First-principles data

At the DD-RSH-CAM level, Sn incorporated on the In sublattice in AgInTeSe (Cc) shows a trap level E_t − E_v (+1/0) of 1.21 eV and a trap depth E_c − E_t (+1/0) of 0.01 eV.
According to DFT-r2SCAN, Mg incorporated on the In sublattice in cubic In₂O₃ (remark: the host may rearrange around Mg_In(+1)) has a trap level E_t − E_v (+1/0) of -0.05 eV.